First-principles data

formula & symmetry & case & theory & remark & electron affinity (EA) [eV] \\
\hline
CrVO4-type VInO₄ (011) surface & - & terminated by 2 O over 2 O and V, from the bulk band edges & r²SCAN & - & 4.8 \\
Ga₂InAg₃Se₆ (103) surface & I4̄ & terminated by 2 Se over Se and 3 Ga, from the bulk band edges & HSE06 & - & 4.8 \\
NiV2O6 & C2/c & (11-1) surface, ending in O over V, from the bulk band edges & r²SCAN+U & - & 5.8 \\
VBeLa₃S₇ (101̄0) surface & P6₃ & terminated by La over S, S and BeS, from the bulk band edges & HSE06 & - & 1.8 \\
RuLaCa₂O₆ (101̄) surface & Pc & terminated by O over O, O and CaLaRu, from the bulk band edges & r²SCAN & - & 3.6 \\
C₇H₇MnN₇O (010) surface & Cc & terminated by N over H, N (out of CN), H (out of CH₂), HN (out of CHN), C (out of CHN), CH (out of CH₂), C (out of CN), 2 H, C and N, from the bulk band edges & r²SCAN+rVV10 & - & 4.0 \\
Ruddlesden–Popper TiPrNaO₄ (101) surface & - & terminated by O (out of TiO) over Ti (out of TiO) and 2 O, from the bulk band edges & r²SCAN & 4f levels left out & 2.5 \\
Ti₂YO₅ (111) surface & Pmmn & terminated by O over O, O and TiO, from the bulk band edges & r²SCAN & - & 2.9 \\
Sb₂AsS₂ (101̄) surface & C2/m & terminated by S over Sb, from the bulk band edges & HSE06 & - & 4.6 \\
Ba₂As₂S₅ (100) surface & Pca2₁ & terminated by S (out of AsS) over As (out of AsS) and S, from the bulk band edges & HSE06 & - & 3.8 \\
TeO₂ (010) surface & Ima2 & terminated by O over TeO₂, from the bulk band edges & HSE06 & - & 3.7 \\
MoCaO₄ (110) surface & I4₁/amd & terminated by 2 O over CaMo, from the bulk band edges & r²SCAN & - & 4.0 \\
In₂Se₂S (101) surface & I4₁md & terminated by a half layer of In over 3 Se, from the bulk band edges & HSE06 & - & 3.4 \\
MgBa₂B₂S₆ (201̄) surface & C2/m & terminated by S over B, from the bulk band edges & HSE06 & - & 3.2 \\
CoBaF₄ (010) surface & Cc & terminated by F over F and Ba, from the bulk band edges & HSE06 & - & 1.8 \\
NiP2O6 & C2/c & (11-1) surface, ending in O (out of PO) over P, O, O (out of NiO), O and 2 O, from the bulk band edges & HSE06 & - & 4.3 \\